* barium tungsten selenide BaWSe3 (Pm-3m, No. 221): PBEsol calculated band gap 0.00 eV